First-principles data

Calculations on Ca3SbH(BH4)2 (Pmn21) (no spin) with r2SCAN yield an enthalpy of formation of -0.55 eV/atom.

With r2SCAN, we obtain for filled skutterudite CeRu4P12 (spin polarisation off) a theoretical density of 5.81 g/cm^3 and an E_coh per atom of 4.87 eV/atom.

With r2SCAN, we obtain for RbHfF5 (P2_12_12_1) a net magnetization of 0.00 Bohr magnetons per atom.

Experiment gives Hg2GeSe4 (low-temperature tetragonal, I-4) a band gap of 1.17 eV. Calculations on Hg2GeSe4 (I-42m) with HSE06 yield a theoretical E_gap of 1.38 eV.